| Crystal | Symmetry | Theory | Density [g/cm³] | Energy above competing phases [meV/atom] | Cohesive energy [eV/atom] | States at Fermi level [per eV per atom] |
|---|---|---|---|---|---|---|
| BaSr3Pt5 | Cmc21, orthorhombic | DFT (r2SCAN) | 9.89 | 28 | 4.88 | 0.31 |